Simulation summary

Calculations on HfN on 3 nm HfO2 and 0.5 nm SiO2, oxygen plane with 2 C and 1 N with VASP (PBE) yield a threshold voltage of 0.134 V, a base-10 logarithm of the gate leakage current density of -7.33 A/cm² and an effective workfunction of 4.35 eV. With drift-diffusion with the PBEsol barrier (HSE06 oxide band edges), we obtain for TiC/HfO2/SiO2 (t_HfO2 = 1.8 nm, t_SiO2 = 0.77 nm, O plane with 1 N, contact plane with 4 Hf) a threshold voltage of -0.381 V and a channel charge density of 16.7 10¹²/cm². Calculations on TiN on 2.35 nm HfO2 and 0.4 nm SiO2, cap plane with 1 Sc and 2 Zr, oxygen plane with 3 vacant, contact plane with 4 vacant, second plane with 1 C with drift-diffusion with the PBEsol/HSE06 barrier yield a threshold voltage of 0.540 V and a channel charge density of 2.71 10¹²/cm². Calculations on WC/HfO2 (2.8 nm)/SiO2 (0.4 nm) with our DFT code (r2SCAN) yield a threshold voltage of -0.172 V, a base-10 logarithm of the gate leakage current density of -4.36 A/cm² and an effective workfunction of 4.03 eV.